Computed values

r²SCAN+rVV10 gives Pt3Se4 (R-3m, rhombohedral) a bulk elastic modulus of 68 GPa.

r²SCAN predicts that CuZnAl2 (R-3m, rhombohedral) has a width of the hyperbolic region of 0.00 eV and a mean imaginary part of the interband dielectric function from 800 to 2500 nm of 62.

r²SCAN+SOC predicts that Cu2ZnTiS4 (I-42m) has a VB spin splitting of 44 meV, a VB spin-splitting coefficient α of 0.47 eV Å and a spin-splitting energy ΔE (CB) of 0.00 meV.

r²SCAN+rVV10 gives Sr3La4Te8 (C2/m) a total DOS at the Fermi energy calculated with SOC of 0.34 per eV per atom.